Calculated properties

Calculations on CoPtNi2 (space group F222) with r2SCAN yield a magnetic moment per atom of 1.0 μB per atom.
With HSE06, we obtain for Cd₂RuSc₂ (space group I4/mmm) a wavenumber of the lowest-lying optical phonon at the Brillouin zone centre (negative if imaginary) of 77.22 cm^-1.
With PBEsol, we obtain for W2RhCu (space group I4/mmm) a DOS within ~0.2 eV of E_F of 1.062 states/eV per atom, a mean magnitude of the group velocity on the Fermi surface of 3.457 10⁵ m/s, a G_H of 78.04 GPa, an E_Hill of 214.2 GPa, an elastic modulus C11 of 326.6 GPa and an elastic modulus C12 of 308.5 GPa.
Calculations on Sn₂Ge₃C (space group P3m1) ((10-10) biaxial strain, ε = +2.4%) with r2SCAN yield a DOS within ~0.2 eV of E_F of 0.103 states/eV per atom, a strain energy of 11.87 meV atom⁻¹ and a ⟨σ_∥⟩ (tension positive) of 3.434 GPa.
Calculations on HfCuN₂ (space group P3m1) with PBEsol yield a B_0 of 204 GPa.
With HSE06, we obtain for TiVGe (space group Pmm2) (remark: doubtful: it includes the strain energy of another functional's geometry) a ΔE_f of -0.5 eV/atom.
With r²SCAN+SOC, we obtain for Pt₃Mo (space group Pmmn) a volume per atom of 15 Å³/atom.
With HSE06, we obtain for KTlI2 (space group R3m) (remark: without LO-TO splitting) a maximum zone-center phonon frequency (no LO-TO splitting) of 104 cm^-1.